According to HSE12+SOC, TiTa5 (space group P2/m) has a calculated bandgap of 0.00 eV. At the GGA-PBEsol level, KRuSe2 (space group R3m) shows a lowest zone-center optical phonon frequency (negative if imaginary) of 105.6 cm-1. According to HISS, La2NiInC (space group P4/mmm) has a lowest zone-center optical phonon frequency (negative if imaginary) of 54.34 cm-1. At the GLLB-SC level, AlB2N3 (space group Imm2) shows a calculated bandgap of 5.41 eV.